First-principles data

## RuPtNi2Ge2 (space group P4mm, no. 99)
r²SCAN+rVV10 results
average DOS within approximately ±0.2 eV of the Fermi level: 0.782 states/eV per atom
near-EF spin polarization: -48.23 %
maximum local spin moment: 0.872 μ_B

## ScPt2Ag (space group P4/mmm, no. 123)
WC results
average DOS within approximately ±0.2 eV of the Fermi level: 0.166 states/eV per atom
mean Fermi velocity ⟨vF⟩: 5.104 10⁵ m/s

## ordered Sn2Ge0.5Si0.5C (space group Pm, no. 6), +4.5% [100] uniaxial strain, lateral dimensions fixed
r2SCAN results
average DOS within approximately ±0.2 eV of the Fermi level: 0.216 states/eV per atom
strain energy Es: 19.83 meV atom⁻¹
stress along the uniaxial loading direction (positive for tension): 6.021 GPa

## BaYPt4 (space group F-43m, no. 216)
WC results
average DOS within approximately ±0.2 eV of the Fermi level: 0.696 states/eV per atom

## Zr3NbFe2 (space group P4/mmm, no. 123)
r2SCAN results
average DOS within approximately ±0.2 eV of the Fermi level: 0.644 states/eV per atom
polycrystalline shear modulus in the Voigt-Reuss-Hill approximation: 62.92 GPa
isotropic Young's modulus in the Voigt–Reuss–Hill (VRH) scheme: 165.4 GPa
elastic stiffness constant C11: 272.6 GPa
elastic stiffness constant C12: 85.93 GPa
elastic stiffness constant C13: 104.7 GPa

## V4Mo3Ru2 (space group P-3m1, no. 164), under an applied pressure of 8 GPa
HSE06 results
average DOS within approximately ±0.2 eV of the Fermi level: 0.427 states/eV per atom

## Li2CaZrAs4 (space group P4mm, no. 99)
r2SCAN results
average DOS within approximately ±0.2 eV of the Fermi level: 0.316 states/eV per atom

## ordered AlGaSe1.5Te1.5 (space group P2/m, no. 10)
r²SCAN+D3(BJ) results
average DOS within approximately ±0.2 eV of the Fermi level: 0.241 states/eV per atom

## UAs (space group Pm-3m, no. 221)
mTASK results
average DOS within approximately ±0.2 eV of the Fermi level: 0.669 states/eV per atom
mean Fermi velocity ⟨vF⟩: 1.672 10⁵ m/s
near-EF spin polarization: 95.93 %
maximum local spin moment: 2.826 μ_B
experiment: UAs (phase not stated): ordered moment 1.93 μB (for U, 78 K, neutron diffraction)

## Sc2MnCuAl4 (space group Amm2, no. 38)
r2SCAN results
average DOS within approximately ±0.2 eV of the Fermi level: 0.502 states/eV per atom
near-EF spin polarization: -37.39 %
maximum local spin moment: 2.836 μ_B

## NbSi4C5 (space group R3m, no. 160)
r2SCAN results
average DOS within approximately ±0.2 eV of the Fermi level: 0.320 states/eV per atom

## SrAg2GeSi (space group I4mm, no. 107)
PBEsol+SOC results
average DOS within approximately ±0.2 eV of the Fermi level: 0.297 states/eV per atom